According to r2SCAN, a neutral N vacancy in η-Mn3N2 (in the nitrogen-rich limit) has an unrelaxed formation energy E_f of 1.75 eV and a net moment change of 0.2 μB.
According to r2SCAN+U, a random mixed crystal of Ti3.5V0.5O7 [No. 1] has a ΔH_mix of -19.3 meV atom⁻¹, an interaction parameter Ω of -0.485 eV per shared site, a net spin magnetic moment per atom of 0.00 μ_B/atom, a crystallographic density D_x of 4.31 g/cm³ and a relative excess volume V^E/V_Vegard of 0.1 %.
At the r2SCAN+rVV10 level, C16H16Ag2F6N2O6S4 [P-1] shows a volume of 11 A^3/atom.
At the r2SCAN+rVV10 level, the (11-1) surface of patrónite (VS4) (terminated by 2 S, with S beneath, from the bulk band edges) shows an ionisation energy of 5.2 eV.
According to r2SCAN with HSE06 band edges, a Ti-on-vanadium substitution in monoclinic RbVO(P2O7) [No. 14] (defect formation energy minimized over growth conditions) has a formation energy with the Fermi level at midgap of 2.02 eV.
At the r2SCAN+rVV10 with HSE06 band edges level, a Mg-on-Al substitution in cubic In7AlAs8 [No. 216] (defect formation energy minimized over growth conditions) shows a formation energy at the VBM for charge state 0 of 0.59 eV and a formation energy at the VBM for charge state -1 of 0.62 eV.
According to r2SCAN+rVV10, the cubic BaGe2S5 (100) surface [No. 227] (S-terminated, with 2 S (out of Ge2S2), a half layer of Ba, 2 Ge (out of Ge2S2) and 4 S beneath) has a surface energy of 0.5 J/m².
At the r2SCAN with HSE06 band edges level, a F-on-O substitution in benitoite-type KMgP3O9 (Wyckoff 12l, (x, y, z) = (0.07, 0.41, 0.12), allowed chemical potentials minimizing the defect's ΔH_f) shows a formation energy at the VBM for charge state +1 of -2.21 eV, a formation energy at the VBM for charge state 0 of 2.28 eV and a formation energy at the VBM for charge state -1 of 6.32 eV.
At the r2SCAN level, a neutral Y vacancy in L21 YAu2In (in the yttrium-rich limit) shows an unrelaxed formation energy E_f of 3.65 eV.
According to HSE06, the Hf–C complex (Hf_In–C_O) in bixbyite In2O3 [No. 206] (remark: the host may rearrange around C_O–Hf_In(+5); C_O–Hf_In(+5) may not be converged) has a metastable (6+/5+) transition level above the valence band of 0.78 eV, a metastable (6+/5+) transition level below the conduction band of 1.83 eV, a metastable (5+/4+) transition level above the valence band of 1.98 eV and a metastable (5+/4+) transition level below the conduction band of 0.62 eV.
At the HSE06 on a learned potential's paths level, Y_i migration in rock-salt YN [No. 225] (ion charge: 3, path: the easiest) shows an E_mig of 1.24 eV.
At the r2SCAN on a learned potential's paths level, Sc migration by the interstitial mechanism in Sc3Co2Si3 [Cmcm] (path: the easiest that leads in all three directions) shows an energy barrier for 3D migration of 2.92 eV.
According to r2SCAN, the cubic FeSe2 (110) surface [No. 205] (terminated by a half layer of Se, with FeSe and Se beneath) has a work function Φ of 5.1 eV.
According to r2SCAN, the orthorhombic BaTi4O9 (012) surface [No. 59] (O-terminated, with Ba (out of BaTi2O), TiO3, Ti, O, O, O, O, Ti2O (out of BaTi2O) and O beneath) has an energy of occupied surface states above the valence band maximum of 0.19 eV, a surface LUMO depth below the bulk conduction band minimum of 0.14 eV and an isotropic surface stress f (tensile positive) of 1.7 N/m.
At the HSE06 level, interstitial S in HgZnS2 [P-4m2] shows a (2+/+) double donor level above the valence band of 0.09 eV, a (2+/+) double donor level below the conduction band of 1.44 eV, a (+/0) donor level above the valence band of 0.70 eV and a donor ionization energy (+/0) of 0.84 eV.
According to r2SCAN with HSE06 band edges, a Sb-on-Ge substitution in monoclinic BaGa2Ge2O8 [No. 14] (reduced coordinates (0.44, 0.7, 0.07), position 4e) has a PL FWHM (300 K, hole capture, initial charge 0) of 0.81 eV.